Simulation summary

- T-phase (P42/nmc) ZrO2 (110) film with 4 layers of metal ions and vacuum on both sides, indexing cell: 3.6 × 3.6 × 5.2 Å, surface substitution: O → 2 F, count on each face: 2 per 26 Å² cell: one-shot HSE06 on r²SCAN+rVV10 orbitals and geometries (remark: not checked against measurements; the film left that phase as it relaxed, and what it became depends on the search; the k-mesh can miss a band edge) mean ionization potential (IP) of the top and bottom surfaces 8.57 eV, electron affinity averaged over both surfaces 2.94 eV, calculated band gap (counting any surface states) 5.64 eV
- antipolar Pbca HfO2 (201) slab in vacuum (8 cation layers), indices defined for lattice constants 10.0, 5.2, 5.0 Å, nothing adsorbed: r²SCAN+rVV10 (remark: not checked against measurements; the k-mesh can miss a band edge) mean ionization potential (IP) of the top and bottom surfaces 6.11 eV, electron affinity averaged over both surfaces 1.88 eV, calculated band gap (counting any surface states) 4.23 eV